When the zincblende AlP(110) surface (t_film = 7.7 Å) is calculated with HSE06, the electron affinity (EA) is 4.17 eV.
When a (101̄0)-oriented surface of quartz (SiO₂) [P3₁21] (t_film = 10.0 Å) is calculated with PBEsol, the electron affinity (EA) is 4.11 eV. Experiment gives SiO2 (phase not stated) an electron affinity of 0.9 eV.